When the C_Si-F_C complex in 4H-carborundum (4H polytype, charge 0, spin 1/2, on the hexagonal site of Si and the quasi-cubic site of C, about Cs symmetry, nucleus: F with 1 Si at 1.62 Å, part of the defect, 2.4 Å from the atom with the most spin) is calculated with r2SCAN on HSE06 geometries, the spin density integrated over the atom's Voronoi cell is 0.015 electrons.
When the C_O-Y_Hf complex in polar orthorhombic hafnium dioxide [Pca21, no. 29] (charge 0, spin 1/2, on the O site with 4 Hf at a mean 2.18 Å, about C1 symmetry, nucleus: Hf with 6 O at 2.06 to 2.24 Å and 1 C at 2.38 Å, 2.38 Å from the atom with the most spin) is calculated with r2SCAN on HSE06 geometries (remark: the electron may be partly the host's own), the spin density integrated over the atom's Voronoi cell is 0.052 electrons.